DFT results

amorphous SiO$_2$ surface with 4.1 OH nm⁻², etch step (*O)2SiF2 + HF(g) → (*O)SiF3 + *OH (HF breaking the Si-O back bond; once the site has reacted with 1 HF), site with one Si atom initially bonded to two F (1.57, 1.57 Å) and two O (1.61, 1.61 Å), 1.45 nm² surface cell | transition-state theory on RPBE//r2SCAN+rVV10 (remark: r2SCAN+rVV10 missed its lab check on barriers; one patch of a glass that a learned potential made; one site of one small amorphous model; the surface is metastable, as it has a lower form) | log10 of the rate of passing over the activation barrier in s⁻¹ per available site, gas reactant at 1 Torr, 25 °C -16.7 | log10 of the rate of passing over the activation barrier in s⁻¹ per available site, gas reactant at 1 Torr, 250 °C -8.6 | log10 of the rate of passing over the activation barrier in s⁻¹ per available site, gas reactant at 1 Torr, 600 °C -4.2 | log10 of the rate constant (s⁻¹) from the adsorbed state at 25 °C -11.3 | log10 of the rate constant (s⁻¹) from the adsorbed state at 250 °C -1.1 | log10 of the rate constant (s⁻¹) from the adsorbed state at 600 °C 4.3
indium gallium zinc oxide (P2/m), Mn at the Ga position (Mn$_\text{Ga}$), cation-ordered structure, lowest-energy configuration for each charge state | DFT-HSE06 (remark: not checked against measurements) | trap level E$_t$ − E$_v$ (+1/0) 1.07 eV | d(E$_T$ − E$_V$)/dp, +1/0 level -1 meV/GPa | pressure dependence of the (+1/0) level depth below E$_C$, d(E$_C$ − E$_T$)/dP 24 meV/GPa